First-principles data

When hexagonal Cr1 N1 Zr2 (P6$_3$/mmc, no. 194) is calculated with PBEsol (remark: not the ground state), the DOS within ~0.2 eV of E$_F$ is 0.607 states/eV per atom, the electron spin polarization in an energy window around E$_F$ is -0.03 % and the largest atomic spin magnetic moment is 2.299 μ_B.